First-principles data

| Compound | Space group | System | Method | Remark | Result |
|---|---|---|---|---|---|
| w-AlN | - | zirconium–nitrogen complex (Zr<sub>Al</sub>–N<sub>i</sub>), charge +1, spin 1/2, about C1 symmetry, nucleus: Zr with 6 N at 2.03 to 2.66 Å, part of the defect, 2.06 Å from the atom with the most spin | PBEsol on HSE06 geometries | - | C<sub>Q</sub>(⁹¹Zr) 42.7 MHz; spin-up minus spin-down electron count in the atom's Voronoi cell -0.006 electrons |
| monoclinic ZrO<sub>2</sub> | P2<sub>1</sub>/c, #14 | chlorine–magnesium complex (ClO–MgZr), charge -2, spin 1/2, on the O site with 3 Zr at a mean 2.09 Å, about C1 symmetry, nucleus: Zr with 7 O at 2.03 to 2.28 Å, 3.98 Å from the atom with the most spin | DD-PBE0 on HSE06 geometries | not checked against measurements | C<sub>Q</sub>(⁹¹Zr) -27.7 MHz |
| hexagonal La<sub>2</sub>O<sub>3</sub> | - | nitrogen–zirconium complex (NO–ZrLa), charge +3, spin 1/2, on the O site with 4 La at a mean 2.39 Å, about C1 symmetry, nucleus: Zr with 5 O at 2.08 to 2.17 Å and 1 N at 2.25 Å, part of the defect, 2.25 Å from the atom with the most spin | r2SCAN on HSE06 geometries | - | C<sub>Q</sub>(⁹¹Zr) -34.6 MHz; spin-up minus spin-down electron count in the atom's Voronoi cell -0.003 electrons |
| ordered Hf<sub>0.5</sub>Zr<sub>0.5</sub>O<sub>2</sub> | Pc, #7 | platinum-on-hafnium substitution (PtHf), polar orthorhombic phase, Hf and Zr in alternate (001) planes, charge -3, spin 1/2, about C1 symmetry, nucleus: Zr with 7 O at 2.07 to 2.32 Å, 3.9 Å from the atom with the most spin | PBEsol on HSE06 geometries | not checked against measurements; this charge is never the stable one; the sign means little, as η is near 1 | C<sub>Q</sub>(⁹¹Zr) 23.3 MHz |
| alpha-quartz SiO2 | P3221 | Zr on Si's site next to interstitial O, charge -1, spin 1/2, about C1 symmetry, nucleus: Zr with 5 O at 1.95 to 2.06 Å, part of the defect, 2.06 Å from the atom with the most spin | PBEsol on HSE06 geometries | - | C<sub>Q</sub>(⁹¹Zr) -35.2 MHz; spin-up minus spin-down electron count in the atom's Voronoi cell -0.013 electrons |
| zircon-type ZrSiO<sub>4</sub> | - | lanthanum–vacancy complex (LaZr–VO), charge -2, spin 1/2, about Cs symmetry, nucleus: Zr with 7 O at 2.13 to 2.32 Å, with the most spin | DD-PBE0 on HSE06 geometries | not checked against measurements | C<sub>Q</sub>(⁹¹Zr) 23.3 MHz |